Calculated properties

compound, case, functional, remark, result
reduced-density amorphous SiO₂, "one NO molecule, at one cell's bottleneck, in a ring of 8 Si and 8 O atoms, centred 2.39 Å from the nearest atom of the undisturbed glass, closest contact N to O 2.58 Å, at the transition state", r2SCAN+rVV10, the glass is a bond-switching model; the search can miss sites where the gas takes an electron or reacts, harmonic wavenumber of the guest with the glass held still (highest mode) 1970 cm-1; harmonic wavenumber of the guest with the glass held still (2nd highest mode) 230 cm-1; harmonic wavenumber of the guest with the glass held still (3rd highest mode) 200 cm-1; harmonic wavenumber of the guest with the glass held still (4th highest mode) 160 cm-1; harmonic wavenumber of the guest with the glass held still (5th highest mode) 140 cm-1
Nb2 cluster adsorbed on monolayer MoSe₂, "lowest-energy geometry found, no chemical reaction with the support", r2SCAN+rVV10, this method missed its lab check; rests on an intact structure that is metastable against reacting with the surface, binding energy per atom against isolated adatoms (positive if bound) 0.72 eV; energy to detach one atom as an isolated adatom 1.45 eV; energy per atom relative to the bulk metal 3.86 eV; binding energy per atom against free atoms (positive if bound) 2.90 eV
clean Ni(110) surface, "recoil ejection of Ni from the surface, 5.728 eV of kinetic energy imparted along the outward normal to the outermost Ni, bound to the surface by 7 Ni–Ni bonds, 0.68 nm² supercell at 0 K, one MD run", r2SCAN molecular dynamics, -, magnetic moment within the Ni's atomic spheres (at 143.95 fs) 1.63 μB
uncoated wurtzite-phase ZnO (101̄0), "ordered monolayer of the thiol C6H5F9S (R-SH → RS* + H*, R = 1H,1H,2H,2H-perfluorohexyl, H* on a surface anion)", r2SCAN+rVV10 on rev-vdW-DF2 geometries, "not checked against measurements; a small difference, which magnifies errors", "reaction energy per added molecule (on going from 1.99 to 2.39 per nm², negative if favourable) -2.0 eV; reaction energy per added molecule (on going from 2.39 to 2.98 per nm², negative if favourable) -2.3 eV"